First-principles data

| formula | space group | system | theory | remark | result |
|---|---|---|---|---|---|
| amorphous oxide of Ga and Zn in the atomic ratio 1:2 | - | O atom (bonded to 1 Ga and 3 Zn; 2.55 Å from the defect) at an O vacancy (charge 0; the missing O was bonded to 1 Ga and 3 Zn; nearest metals Ga at 1.4 Å, Zn at 1.6 Å, Zn at 2.2 Å, Zn at 2.3 Å and Zn at 3.2 Å) | r²SCAN | not checked against measurements; a learned potential made the glass; with the core hole its sign may differ | O 1s binding energy shift in the initial-state approximation, relative to the O mean in the pristine film 0.12 eV; defect-induced initial-state shift in the O 1s binding energy of the same atom 0.11 eV |
| a-InGaZnO4 (cooling rate 3 K/ps) | - | O atom (bonded to 3 Ga; 3.09 Å from the defect) at an O vacancy with one H 2.1 Å away (charge -1; as H on metal; the missing O was bonded to 2 In, 1 Ga and 1 Zn; the metals nearest to the vacant site are In at 1.3 Å, In at 2.1 Å, Ga at 2.3 Å, Zn at 2.7 Å and Ga at 3.4 Å) | r²SCAN | such values missed their lab check; a learned potential made the glass; metals trap two of the electrons, and in HSE06 such forms are almost never as stable as charge +1 | ¹⁷O quadrupolar coupling constant C_Q 3.71 MHz; electric-field-gradient (EFG) asymmetry η 0.71 |
| bare Co(0001) surface | - | ordered monolayer of the thiol C12H26S (R-SH → RS* + ½ H2, R = dodecyl) | optB88-vdW on rev-vdW-DF2 geometries | this kind of calculation missed its lab check | energetically most favorable coverage on a per-molecule basis (out of 3.81, 4.76 and 5.44) 5.44 molecules/nm² |
| unsupported (10-10) slab of corundum-type α-Al2O3 (space group R-3c) containing 12 cation layers | - | nitrogen incorporated at both surfaces, 2 × (2 N replacing 3 O) per side in each 62 Å² surface cell, axes of the 4.8 × 4.8 × 13.0 Å cell | r²SCAN+rVV10 | not checked against measurements | cation interlayer relaxation Δd_1,2 vs. bulk (counted from the surface inward, top and bottom averaged) -3.0 %; cation interlayer relaxation Δd_2,3 vs. bulk (counted from the surface inward, top and bottom averaged) 4.1 %; cation interlayer relaxation Δd_3,4 vs. bulk (counted from the surface inward, top and bottom averaged) 1.7 %; cation interlayer relaxation Δd_4,5 vs. bulk (counted from the surface inward, top and bottom averaged) -1.0 %; cation interlayer relaxation Δd_5,6 vs. bulk (counted from the surface inward, top and bottom averaged) 0.8 %; cation interlayer relaxation Δd_6,7 vs. bulk (counted from the surface inward, top and bottom averaged) -0.7 % |
| Mg_Al substitutional defect at the θ-CuAl2 (211) twin interface | - | number of solute atoms per unit GB area = 1.36 nm⁻² | PBEsol | not checked against measurements; may include another fault beside the boundary | ΔE_seg, most stable site, referenced to the like site in bulk CuAl2 (negative for binding) -0.28 eV |
| a-GeSe2 | - | reaction Ge-Se + H2O → Ge-OH + H-Se of one molecule with one Ge-Se bond, in the transition-state structure for one 2.41 Å bond of the attacked GeSe4 unit, selected for a low-energy TS, the leaving Se bridging 2 Ge at an angle of 108° | r²SCAN+rVV10 | a learned potential made the glass; the highest of 2 saddles | net charge on the attacked Ge by Bader partitioning 1.15 e; Bader charge of the leaving selenium -0.66 e; Bader effective charge of the O atom originating from the molecule -1.25 e; q_Bader(transferred H) 0.62 e |
| adsorbed niobium cluster of 3 atoms on clean AlN(10-10) | - | most stable configuration found, no reaction with the surface | PBEsol | the same calculation in r2SCAN+rVV10 missed its lab check; the flat form isn't level | binding energy per atom relative to isolated adatoms (positive = bound) 1.38 eV; energy to remove one atom from the cluster as an isolated adatom 2.71 eV; energy per metal atom referenced to the bulk phase of the metal 1.94 eV |
| amorphous HfO2 with 6.7 OH per nm², then with OH replaced by Cl at 6.7 per nm² | - | recoil ejection of HfCl4 from the surface, outward-normal kick to the whole HfCl4 group incl. shared ligands, 2 Hf-O and 4 Cl-Hf bonds to the surface, Hf 2.37 Å below the highest atom, 1.19 nm² cell, 0 K, one trajectory, 11.8 eV recoil | r²SCAN molecular dynamics | a learned potential made the glass | ΔPE at 305.03 fs 8.05 eV |
| β-silicon nitride | - | complex formed by B replacing Si and a Si antisite on the N site, N sublattice position coordinated by 3 Si atoms, mean separation 1.73 Å, total spin magnetization 1 μB (charge state -1), 0 μB (charge state -2), metastable state of the -2 defect | r²SCAN | one charge is never the lowest (negative U); the same atoms are lower as another defect; this method missed its lab check | E(-/2-) - E_VBM 4.39 eV; E_CBM - E(-/2-) 0.60 eV |
| bixbyite indium(III) oxide | Ia-3 | complex formed by Mg replacing In and Ti replacing In, charge +1, spin 1/2, on the In site with 6 O at a mean 2.18 Å and the In site with 6 O at a mean 2.19 Å, about C1 symmetry, nucleus: In with 5 O at 2.10 to 2.20 Å, 2.63 Å from the atom with the most spin | HSE06 | a lower, rearranged state exists | quadrupolar coupling constant CQ of ¹¹⁵In 171 MHz; EFG asymmetry (Vxx − Vyy)/Vzz 0.50; spin density integrated over the atom's Voronoi cell -0.002 electrons; net s-electron spin within the atom's projector augmented-wave sphere -0.005 electrons; net p-electron spin within the atom's projector augmented-wave sphere -0.004 electrons; d contribution to the site's PAW-sphere spin magnetisation 0.004 electrons |
| a free-standing (100) film of 6 cation layers cut from antipolar orthorhombic (Pbca) Hf0.5Zr0.5O2 | - | indexed on a 10.0 × 5.2 × 5.1 Å cell, Hf and Zr in alternate planes, with 1 × (O added as a peroxide) on each face per 27 Å² cell | HSE06 on r²SCAN+rVV10 geometries | not checked against measurements | γ_surf (mean of both faces, relative to the crystal and free O2 at 0 K) 2.0 J/m2; relative energy (references: bulk monoclinic P21/c and free O2, 0 K) 607.2 meV per cation; parent bulk phase energy with the monoclinic (P21/c) bulk set to zero 55.4 meV per cation; abs(E_vac(top face) − E_vac(bottom face)) 0.00 eV |
| vacant Si site near the boundary between Si4O5N2 and a Si(001) substrate | - | depth 2.1 Å in Si (interface 1), site coordinated by 4 Si | HSE06 | one site in one model; a nearby site is lower; a lower state of another sort isn't counted; a broken-symmetry spin state; this method missed its lab check | thermodynamic transition level ε(0/-1) relative to the valence band maximum of amorphous Si4O5N2 3.30 eV; E_CBM(a-Si4O5N2) − ε(0/-1) 2.70 eV |
| clean (-111)-oriented monoclinic ZrO2 surface | - | C atom (bonded to 2 H, C and Ga, and to Zr of the surface) of intact adsorbed GaEt3, coverage = 0.75/nm2 | HSE06 ΔSCF on r²SCAN+rVV10 geometries | its lab check passed, but had no case like this | C 1s core-level binding energy (CLBE, from the surface's pre-adsorption vacuum level, aligned to one measured peak) 288.63 eV |
| Ge(100)-(2×1), with one H on each dimer atom | - | F atom (bonded to Ge of the surface; F-surface Ge 1.80 Å) of reacted XeF2 (split into Xe (with no bond to the surface) and 2 × F (on Ge)), coverage 0.78 per nm² | r²SCAN ΔSCF on r²SCAN+rVV10 geometries | not checked against measurements; other products may be lower | F 1s binding energy minus that of F bonded to Xe in gaseous XeF2 -2.75 eV; initial-state contribution to the fluorine 1s chemical shift from fluorine bonded to xenon in XeF2 vapour -0.86 eV; final-state contribution to the F 1s core-level shift relative to F bonded to Xe in gas-phase XeF2 -1.89 eV |
| clean Ir(111) surface | - | band of the C-H stretch of CH bonded to two C, Ir and Pt (2 modes per cell) at the reacting site after the step Pt(MeCp)Me3 → C9H15Pt* + H* (Pt(MeCp)Me3 dissociates at a C-H bond of the ring's methyl), 1.0 nm² surface cell | rev-vdW-DF2 | not checked against measurements; the product may have lower forms | infrared intensity per cell for polarization perpendicular to the surface 0.4 km/mol |
| V_In near the Al2O3/In-terminated InP(001) interface | - | at 0.2 Å into InP off interface 1, the cation-terminated InP (001) upper face bordering Al2O3, with bonds to 3 O and 2 P | HSE06 | one site in one model; one charge is only metastable; the defect moves or rebonds away from this site; includes a wider rearrangement of the stack; this method missed its lab check | thermodynamic transition level ε(+1/0) relative to the valence band maximum of amorphous Al2O3 4.97 eV; E_CBM(a-Al2O3) − ε(+1/0) 0.47 eV |
| perovskite-type BaTiO3/BaSnO3 superlattice with (001) interfaces | - | 2 and 2 cation planes in turn, stress-free, space group Amm2, pseudocubic axes a ≤ b | PBEsol | not checked against measurements; its symmetry isn't settled | average Ti polar off-centering along a 0.146 Å; average b-axis polar displacement of titanium atoms 0.146 Å; mean Ti polar displacement along the c axis 0.000 Å; ionic polarization calculated from formal charges 15.0 μC/cm2 |
| clean W(110) surface | - | band of the antisymmetric C-H stretch of CH2 bonded to C and S (mixed with the antisymmetric C-H stretch of CH3 bonded to C; one mode per cell) at the reacting site after the step EtSH → SEt* + H* (EtSH dissociates at a bond to H), 1.1 nm² surface cell | rev-vdW-DF2 | not checked against measurements; the product may have lower forms | infrared intensity per cell for polarization perpendicular to the surface 0.3 km/mol |
| MoSi2 | I4/mmm | Be migration by the interstitial mechanism | PBEsol on r²SCAN geometries | not checked against measurements; may not be converged with the cell's size | formation energy of the highest transition state for Be migration, referenced to bulk Be 5.00 eV |
| amorphous In-Zn oxide (In:Zn = 1:5) | - | 11 O atoms (those within 4 Å of the defect) at an O vacancy (charge +2; the missing O was bonded to 2 In and 2 Zn; nearest metals In at 2.2 Å, Zn at 2.2 Å, In at 2.4 Å, Zn at 2.5 Å and Zn at 3.2 Å) | r²SCAN | not checked against measurements; a learned potential made the glass; the structure isn't a minimum in HSE06; without the cell's charged background, about 0.2 eV higher per unit of positive charge | mean initial-state ΔEB(O 1s) relative to the same atoms with no defect 0.31 eV |
| cubic boron arsenide | F-43m | interstitial Mn | r²SCAN with HSE06 band edges | a lower state may be missing; such peaks were too low in GaN | photoluminescence peak energy for radiative recombination of a conduction-band electron with the defect in charge state +1 0.93 eV |
| amorphous oxide of In and Ga in the atomic ratio 1:2 | - | O atom (bonded to 1 In and 2 Ga; 3.53 Å from the defect) at an O vacancy (charge +2; the missing O was bonded to 1 In and 2 Ga; nearest metals Ga at 2.0 Å, Ga at 2.3 Å, In at 2.5 Å, Ga at 2.9 Å and Ga at 3.1 Å) | LAK on r²SCAN geometries | such values missed their lab check; a learned potential made the glass | ¹⁷O quadrupolar coupling constant C_Q 4.30 MHz |
| F on N's site with added H near the interface of Si3N4 on the polar faces of GaN | - | Ga-face GaN(0001)/Si3N4, interface no. 1, 6.1 Å on the GaN side | r²SCAN | one site in one model; the same calculation in HSE06 missed its lab check | ε(+3/+1) − E_VBM, GaN 1.05 eV |
| amorphous In-Ga-Zn oxide (In:Ga:Zn = 2:3:1) | - | Zn atom (with a share of the trapped electrons; neighbours O at 1.92, 1.93 and 1.98 Å; nearest metal Ga at 2.32 Å; 4.32 Å from the defect) at interstitial H (charge -1; as a hydroxyl; nearest metals In at 2.6 Å, Ga at 2.8 Å, In at 2.9 Å, Ga at 3.0 Å and In at 3.1 Å) | r²SCAN | a learned potential made the glass; metals trap two of the electrons, and in HSE06 such forms are almost never as stable as charge +1; includes a lasting rearrangement of the glass | gain ΔNs in sphere-integrated s-state occupation, referenced to the same atom in the defect-free system 0.10 |
| dangling bond of C3≡Si• type near the SiO2/4H-SiC(1-100) interface | - | 0.2 Å into the 4H-SiC from interface 1, total charge 0, reaction: Si• + HF → Si-F + H | r²SCAN + transition-state theory with a kT/h prefactor | one path at one site in one model; the released atom ends up bonded, not free; a higher saddle may be missing; not checked against measurements | log10 of the forward rate constant (s⁻¹) from the ZPE-corrected barrier at 125 °C 2.2; log10 of the forward rate constant (s⁻¹) from the ZPE-corrected barrier at 400 °C 6.8 |
| Mo3Si (trimolybdenum silicide) | Pm-3n | Ru replacing Mo | RPBE on r²SCAN geometries | not checked against measurements | solution energy of Ru relative to bulk Ru and bulk Mo 0.50 eV |
| wet-chemical oxidation of the Ge-H bond in a GeH(SiH3)2-H cluster representing SiGe by aqueous HO2⁻ | - | 3 additional explicit water molecules, 1 M etchant, single-step oxidation | PBE0-D3(BJ)/SMD//B3LYP-D4 | this method missed its lab check; ωB97M-V's barriers for Ge and SiGe are far above those from measured etch rates | Gibbs energy of activation at 25 °C taken as the largest increase from the reactants or any preceding minimum 108.5 kJ/mol; log10 k (Eyring, per bond, k in s⁻¹, 25 °C, 1 M etchant) -6.2 |
| Mo (molybdenum) | Im-3m | ordered substitutional alloy with Fe occupying 1/16 of the Mo sites, Mo15Fe cell in Pm-3m, no net charge, uniaxial-stress tension in [100], other stress components zero | r²SCAN | - | true stress σ at a tensile strain of 12.5% 27.8 GPa; true stress σ at a tensile strain of 13.8% 27.5 GPa; true stress σ at a tensile strain of 15% 26.7 GPa |
| rutile GeO2(110) fluorinated to 5.6 terminal F and 5.6 bridging F per nm² | - | etch step *GeF + *O + HF(g) + HF(g) → *GeF-F + *O-H + HF(g) (HF splitting its H-F bond over GeF and O, with a second HF as the proton's relay), cell area 1.07 nm² | HSE06-D3(BJ)//r²SCAN+rVV10 | not checked against measurements; other bonds change too; sensitive to the slab's thickness | E_act (adsorbed reactants → TS) 2.80 eV; relative TS energy (separated reactants = 0) 2.15 eV; transition-state energy relative to the adsorbed products 1.09 eV |
| otherwise uncovered Si(001)-2×1 surface, one C atom buried just below the reacting site | - | reaction BH2* → BH* + H* (decomposition of an adsorbed fragment; the group's H moves to a surface Si atom that is three or more bonds from its site, and its B atom bonds to a surface Si atom that is two bonds from its site) at the two atoms of one dimer (Si-BH2 and Si-H), 2.36 nm² supercell | rev-vdW-DF2//r²SCAN+rVV10 | r2SCAN+rVV10 missed its lab check on barriers; a further reaction gives a lower product; may be too high, as neighbouring dimers tilt alike at a saddle; the surface rearranged as it relaxed | ΔE‡_rev 1.01 eV |
| HfF4 bound to the Si-terminated (210) face of HfSi (unit cell with b < c < a) | - | - | detailed balance with unit sticking on RPBE//rev-vdW-DF2 | the same calculation in rev-vdW-DF2 missed its lab check on binding energies | lg(k_des/s⁻¹) at T = 200 °C 6.8; lg(k_des/s⁻¹) at T = 300 °C 8.6; lg(k_des/s⁻¹) at T = 400 °C 9.8 |
| intermediate in the aqueous cleavage of the Ti-N bond of TiF3-NHTi(OH)3 (a cluster model of the oxidised surface of a nitride of Ti) by H3PO4 | - | 3 further explicit waters, etchant at 1 mol/L, a path on which the metal first binds the new group; at this point: with the bond whole and a new group other than water on the metal | B3LYP-D4/C-PCM | - | r(Ti–N_leaving) 2.057 Å |